Calculated properties

A neutral Ni_{Co} center (next to 5 Si and 3 Ti) in trigonal NiCo2TiSi5 in P3m1 (36-atom supercell) was studied in HSE12s, where its density of states within about 0.4 eV of the Fermi energy equals 0.261 states/eV per atom.